formula  symmetry  case  method  electron effective mass [m_0]
Pt5PdS12  C2/m  -0.8% uniaxial strain along [100]  rev-vdW-DF2  0.29